formula	symmetry	functional	result
MnFeO3	Cc	r2SCAN+U	mean atomic volume 10.2 Å3/atom
MnNb₂Si₂	#127	r2SCAN	maximum local magnetic moment 3.30 μ_B; saturation magnetisation μ_0M_s 0.00 T; absolute DOS spin polarization at EF 0.0 %; lowest energy among non-FM spin configurations, referenced to FM -18.6 meV per magnetic atom
OsNiK₂O₆	#225	r2SCAN+U	maximum local magnetic moment 1.74 μ_B; saturation magnetisation μ_0M_s 0.00 T; lowest energy among non-FM spin configurations, referenced to FM -24 meV per magnetic atom
HgSc(CO3)2	R-3	r2SCAN	density ρ 4.78 g/cm3; formation energy ΔEcp relative to the most competing phases 73 meV atom⁻¹; cohesive energy 5.48 eV/atom
MnK₂Cl₅	#107	r2SCAN+U	net magnetic moment μ 0.50 μB per atom
AlCuTh	#186	r2SCAN	incompressibility 89 GPa
Mg₃Nd	#194	PBE	density ρ 3.43 g/cm3; formation energy ΔEcp relative to the most competing phases 21 meV atom⁻¹; total DOS at the Fermi energy 0.92 per eV per atom
Cu₄KAs₂	#166	r2SCAN+rVV10	mean atomic volume 17.5 Å3/atom